PET-MAD-S 1.6 (machine-learned potential) predicts that ordered GaAs₀.₂₅P₀.₇₅ (P4̄3m) (-2.4% uniaxial strain parallel to [110]) has an elastic strain energy of 4.714 meV per atom and a uniaxial stress σ (positive in tension) of -3.062 GPa.

DFT (PBEsol) gives RuCo4Ni2 (Cm) (+1.6% biaxial strain in the (010) plane) an a-axis lattice constant of 10.99 Å, a b of 2.458 Å, a unit-cell parameter c of 6.187 Å, a mass per unit volume of 9.729 g/cm^3, a mean NN distance of 2.449 Å and a shortest Ru–X distance (X in the first shell) of 2.458 Å.

DFT (PBE) gives γ-Ge3N4 (Fd-3m) a static dielectric constant of 16.4. Experiment gives Ge3N4 (phase not stated) a static permittivity of 6.5 (film).

DFT (PBEsol) predicts that MnZn (Pm-3m) has a maximum local spin moment of 2.798 Bohr magnetons. When Mn0.50Zn0.50 (alloy, β1, CsCl type, Pm-3m) is measured, the ordered moment is 3.4 μB (for Mn, canted, total Mn moment, neutron diffraction).

DFT (LDA) gives NiIrCl₆ (C2) (-4.5% uniaxial strain parallel to [100]) a total magnetic moment per atom of 0.13 Bohr magnetons per atom.

PET-OMat-S (machine-learned potential) gives Pb₂MnFeO₆ (P4/mmm) a C44 of 85.77 GPa, a VRH Poisson's ratio of 0.267, a longitudinal wave speed c_L in a polycrystal of 5.138 km s⁻¹, a transverse sound velocity v_t of the polycrystalline aggregate of 2.898 km s⁻¹ and a Debye temperature from elastic wave velocities of 418.7 K.

rev-vdW-DF2 gives β-CdH₂O₂ (+4.5% uniaxial strain parallel to [112̄0]) a conduction-band effective mass of 0.31 m_e.

DFT (PBE) gives ordered In₀.₅Ga₀.₅N (Pmn2₁) (+2% equibiaxial strain in (001)) a volume of 14.2 Å3/atom.